formula, symmetry, case, observed, theory, remark, result
trigonal In2GaN3, P-3m1, -, -, PET-OMAD-S (machine-learned potential), -, G_VRH 90.60 GPa; Young's modulus (Voigt–Reuss–Hill average) 233.0 GPa; C11 307.6 GPa; C12 145.5 GPa; C13 89.05 GPa; C33 369.2 GPa
In3AsS2, Immm, -, -, SevenNet-0 (machine-learned potential), -, G_VRH 18.25 GPa; Young's modulus (Voigt–Reuss–Hill average) 48.88 GPa; Poisson's ratio ν_H in the Hill approximation 0.339; longitudinal sound speed in the polycrystalline material 3.627 km/s; polycrystalline shear wave velocity 1.788 km/s; elastic Debye temperature θ_D 208.8 K
rhombohedral KSc2NbO6, R3, -, -, MACE-MPA-0 (machine-learned potential), -, G_VRH 53.42 GPa; Young's modulus (Voigt–Reuss–Hill average) 137.9 GPa; C11 212.5 GPa; C12 92.59 GPa; C13 53.05 GPa; C33 178.6 GPa
γ-cuprous iodide, F-43m, under 2 GPa, "CuI (sphalerite, F-43m) at ambient pressure: C11 = 45.1 GPa, C12 = 30.7 GPa, C44 = 18.2 GPa", PET-OMAD-S (machine-learned potential), -, G_VRH 14.29 GPa; Young's modulus (Voigt–Reuss–Hill average) 39.64 GPa; C11 68.47 GPa; C12 53.20 GPa; C44 21.72 GPa; Poisson's ratio ν_H in the Hill approximation 0.387
trigonal Ba3ZrSnPbO9, P3m1, -, -, MACE-MPA-0 (machine-learned potential), -, G_VRH 72.41 GPa; Young's modulus (Voigt–Reuss–Hill average) 182.6 GPa; highest Γ-point phonon frequency of the simulation cell 706.0 cm⁻¹; Poisson's ratio ν_H in the Hill approximation 0.261; longitudinal sound speed in the polycrystalline material 5.675 km/s; polycrystalline shear wave velocity 3.227 km/s
Cs2CaClI3, Immm, -, -, MACE-MPA-0 (machine-learned potential), -, G_VRH 7.67 GPa; Young's modulus (Voigt–Reuss–Hill average) 19.44 GPa; Poisson's ratio ν_H in the Hill approximation 0.268; longitudinal sound speed in the polycrystalline material 2.596 km/s; polycrystalline shear wave velocity 1.461 km/s; elastic Debye temperature θ_D 133.4 K
monoclinic PbGe9, Cm, -, -, MACE-MPA-0 (machine-learned potential), -, G_VRH 30.48 GPa; Young's modulus (Voigt–Reuss–Hill average) 78.35 GPa; Poisson's ratio ν_H in the Hill approximation 0.285; longitudinal sound speed in the polycrystalline material 4.205 km/s; polycrystalline shear wave velocity 2.304 km/s; elastic Debye temperature θ_D 261.9 K
monoclinic Mg3BiI3, Pm, -, -, PET-OMat-S (machine-learned potential), -, G_VRH 4.95 GPa; Young's modulus (Voigt–Reuss–Hill average) 12.89 GPa; Poisson's ratio ν_H in the Hill approximation 0.301; longitudinal sound speed in the polycrystalline material 2.168 km/s; polycrystalline shear wave velocity 1.156 km/s; elastic Debye temperature θ_D 110.3 K
monoclinic TiNbGe2Si2, C2, -, -, MACE-MPA-0 (machine-learned potential), -, G_VRH 111.5 GPa; Young's modulus (Voigt–Reuss–Hill average) 275.3 GPa; Poisson's ratio ν_H in the Hill approximation 0.234; longitudinal sound speed in the polycrystalline material 7.212 km/s; polycrystalline shear wave velocity 4.249 km/s; elastic Debye temperature θ_D 564.3 K
In2AlN2Sb, P3m1, -, -, MACE-MPA-0 (machine-learned potential), doubtful: the cell is unstable against strain in DFT, G_VRH 18.79 GPa; Young's modulus (Voigt–Reuss–Hill average) 49.89 GPa; C11 124.2 GPa; C12 66.22 GPa; C13 14.40 GPa; C33 55.21 GPa
CaLaRu2Sn2, P4mm, -, -, MACE-MPA-0 (machine-learned potential), -, G_VRH 29.07 GPa; Young's modulus (Voigt–Reuss–Hill average) 74.91 GPa; C11 106.2 GPa; C12 48.61 GPa; C13 36.39 GPa; C33 83.19 GPa
β-CsSiH3, -, -, -, PET-OMAD-S (machine-learned potential), -, G_VRH 5.29 GPa; Young's modulus (Voigt–Reuss–Hill average) 13.44 GPa; Poisson's ratio ν_H in the Hill approximation 0.271; longitudinal sound speed in the polycrystalline material 2.448 km/s; polycrystalline shear wave velocity 1.373 km/s; elastic Debye temperature θ_D 169.2 K
orthorhombic InGa5Sb6, Pmm2, -, -, PET-OMat-S (machine-learned potential), -, G_VRH 25.42 GPa; Young's modulus (Voigt–Reuss–Hill average) 63.27 GPa; Poisson's ratio ν_H in the Hill approximation 0.245; Vickers hardness predicted by an empirical model 3.838 GPa; longitudinal sound speed in the polycrystalline material 3.758 km/s; polycrystalline shear wave velocity 2.185 km/s
monoclinic La4GaPS2, P2/m, -, -, PET-OMat-S (machine-learned potential), -, G_VRH 33.32 GPa; Young's modulus (Voigt–Reuss–Hill average) 85.34 GPa; Poisson's ratio ν_H in the Hill approximation 0.281; longitudinal sound speed in the polycrystalline material 4.477 km/s; polycrystalline shear wave velocity 2.472 km/s; elastic Debye temperature θ_D 271.9 K
tetragonal BaGaAlS4, P4/nbm, -, -, PET-MAD-S 1.6 (machine-learned potential), -, G_VRH 19.62 GPa; Young's modulus (Voigt–Reuss–Hill average) 49.36 GPa; C11 57.87 GPa; C12 18.12 GPa; C13 15.97 GPa; C33 96.59 GPa
tetragonal LuOsSi3, I4mm, -, -, MACE-MPA-0 (machine-learned potential), -, G_VRH 30.66 GPa; Young's modulus (Voigt–Reuss–Hill average) 85.25 GPa; C11 156.9 GPa; C12 95.19 GPa; C13 115.2 GPa; C33 236.5 GPa
tetragonal ordered In0.8Al0.2Sb, I-4m2, -, -, PET-OMAD-S (machine-learned potential), -, G_VRH 20.95 GPa; Young's modulus (Voigt–Reuss–Hill average) 54.12 GPa; C11 74.59 GPa; C12 17.67 GPa; C13 35.60 GPa; C33 62.99 GPa
rhombohedral Ga3AlN2P2, R3m, -, -, PET-OMat-S (machine-learned potential), -, G_VRH 56.89 GPa; Young's modulus (Voigt–Reuss–Hill average) 143.2 GPa; C11 168.6 GPa; C12 51.06 GPa; C13 58.34 GPa; C33 227.8 GPa
IrCo4, R-3m, -, -, PET-OMat-S (machine-learned potential), -, G_VRH 112.6 GPa; Young's modulus (Voigt–Reuss–Hill average) 285.8 GPa; C11 407.7 GPa; C12 134.8 GPa; C13 100.0 GPa; C33 377.8 GPa
tetragonal Ba2YO4, I4/mmm, -, -, SevenNet-0 (machine-learned potential), -, G_VRH 40.40 GPa; Young's modulus (Voigt–Reuss–Hill average) 104.1 GPa; C11 150.0 GPa; C12 43.40 GPa; C13 49.50 GPa; C33 152.0 GPa
orthorhombic BaLuCuSe3, Cmcm, -, -, PET-MAD-S 1.6 (machine-learned potential), -, G_VRH 29.40 GPa; Young's modulus (Voigt–Reuss–Hill average) 74.16 GPa; Poisson's ratio ν_H in the Hill approximation 0.261; longitudinal sound speed in the polycrystalline material 3.668 km/s; polycrystalline shear wave velocity 2.085 km/s; elastic Debye temperature θ_D 235.8 K
CuAl3P2Te2, P-4m2, -, -, DFT-PBEsol, -, G_VRH 32.77 GPa; Young's modulus (Voigt–Reuss–Hill average) 85.28 GPa; C11 124.4 GPa; C12 35.72 GPa; C13 56.33 GPa
Zr3Ni, P4/mmm, -, -, EAM (force field), -, G_VRH 39.46 GPa; Young's modulus (Voigt–Reuss–Hill average) 105.6 GPa; C11 141.1 GPa; C12 78.95 GPa; C13 99.83 GPa; C33 139.0 GPa
tetragonal Pb3Si11, I-4m2, -, -, PET-OMat-S (machine-learned potential), -, G_VRH 33.75 GPa; Young's modulus (Voigt–Reuss–Hill average) 85.90 GPa; C11 111.9 GPa; C12 32.22 GPa; C13 46.60 GPa; C33 92.12 GPa